First-principles data

r²SCAN predicts that Ag on Ti's site in rutile TiO2 [P42/mnm] (charge -3) has a Bader charge of O (mean over 2 atoms 2.1 Å from the defect's centre) of -1.07 e, a Bader charge of O (mean over 4 atoms 2.3 Å from the defect's centre) of -1.08 e, a Bader charge of Ti (mean over 2 atoms 2.9 Å from the defect's centre) of 2.31 e, a Bader charge of O (mean over 4 atoms 3.5 Å from the defect's centre) of -1.19 e, a Bader charge of Ti (mean over 4 atoms 3.5 Å from the defect's centre) of 2.30 e and a Bader charge of Ti (mean over 2 atoms 3.6 Å from the defect's centre) of 2.30 e.
GGA-PBEsol gives the band of the scissor of NH2 bonded to Si (the higher in wavenumber of 2 such; one mode per cell) at the reacting site after the step Ru(chd)(CO)3 → Ru(chd)(CO)2* + CO (chd = 1,3-cyclohexadiene) on β-Si3N4(0001) with 6.0 NH2 and 6.0 NH per nm² (1.5 nm² cell) (remark: not checked against measurements; the product may have lower forms) an infrared intensity (per cell, field normal to the surface) of 18 km/mol.
transition-state theory on ωB97M-V//r2SCAN+rVV10 predicts that the ligand transfer Cl* + Htfac → tfac* + HCl (tfac = trifluoroacetylacetonate), which hands tfac to a top Hf atom (originally bonded to 4 O and 3 Cl) on Cl-terminated m-HfO2(-111) (9.2 Cl nm⁻²) (1.31 nm² supercell) (remark: r2SCAN+rVV10 missed its lab check on barriers; a higher saddle may lie on the way; a lower path may exist; includes the strain of a crowded layer) has a log10 of the rate of crossing the barrier in s⁻¹ (from the gas at 1 Torr, per free site, 150 °C) of -10.8, a log10 of the rate of crossing the barrier in s⁻¹ (from the gas at 1 Torr, per free site, 250 °C) of -8.8, a log10 of the rate of crossing the barrier in s⁻¹ (from the gas at 1 Torr, per free site, 350 °C) of -7.4, a log10 of the rate constant of crossing the barrier in s⁻¹ (from the adsorbed state, 150 °C) of -5.0, a log10 of the rate constant of crossing the barrier in s⁻¹ (from the adsorbed state, 250 °C) of -1.7 and a log10 of the rate constant of crossing the barrier in s⁻¹ (from the adsorbed state, 350 °C) of 0.5.
r2SCAN on r2SCAN+rVV10 geometries gives one NH3 molecule in amorphous As2Se3 (at one cell's lowest site, centred 2.76 Å from the nearest atom of the undisturbed glass, closest contact N to As 2.42 Å) (remark: not checked against measurements; a learned potential made the glass) a solution energy (from the free gas, negative if bound) of -0.56 eV.
transition-state theory on r2SCAN+rVV10 predicts that a single Zr adatom on Ir(100) (remark: this method missed its lab check on barriers; the prefactor is assumed, and may be tenfold off) has a rate per path of exchange with a surface atom (25 °C) of 3.9e-17 s⁻¹, a rate per path of exchange with a surface atom (100 °C) of 2.4e-11 s⁻¹, a rate per path of exchange with a surface atom (250 °C) of 9.6e-05 s⁻¹ and a rate per path of exchange with a surface atom (400 °C) of 0.44 s⁻¹.
PBE0-D3(BJ) on r2SCAN+rVV10 geometries gives the reaction La-O + H2 → La-H + H-O of one molecule with one La-O bond in amorphous phase of LaAlO3 (one site picked for a low TS, d(La–O) = 2.4 Å, CN(attacked La) = 7 O, CN(leaving O) = 1 Al + 2 La, angles to the bond at O = 102°, 125°) (remark: barely checked against measurements; a learned potential made the glass; probably about 0.2 eV too low, to judge by coupled cluster on molecules; the search is unsure in glasses with a metal) a transition-state energy (relative to the free gas and the empty glass) of 0.37 eV and an activation barrier (from the molecule's lowest state beside the bond) of 0.17 eV.
HSE06 at r2SCAN's lattice gives a Sc–F defect pair (Sc_Si–F_C) in 4H-CSi (4H structure, charge state +2, defect point group C1) a bond length F-Si (the shortest at the defect) of 1.866 Å.
r2SCAN+rVV10 predicts that the reaction Nb-O + NH3 → Nb-NH2 + H-O of one molecule with one Nb-O bond in amorphous phase of Nb2O5 (site selected for a low-lying product state, Nb–O distance 1.86 Å, first shell of 5 O for the attacked Nb and 2 Nb for the leaving O, Nb–O–Nb = 110°) (remark: barely checked against measurements; a learned potential made the glass; other bonds change too; probably about 0.2 eV too low, to judge by coupled cluster on molecules; the search is unsure in glasses with a metal; the attacked bond doesn't fully break; counted from a lower form of the glass) has a transition-state energy (relative to the free gas and the empty glass) of 0.15 eV.